TASK run on Ga vacancy near the Al2SiO5/GaN(0001) interface, 4.1 Å into the GaN from interface 2 (N-face (000-1) GaN against Al2SiO5), site bonded to 4 N (remark: one site in one model; shallow levels aren't counted; a nearby site is lower; a lower state of another sort isn't counted; the defect moves or rebonds away from this site; includes a wider rearrangement of the stack) finished: thermodynamically stable charge state for E_F at the GaN valence band maximum = 4 e, equilibrium charge state with E_F at the conduction band edge of GaN = -3 e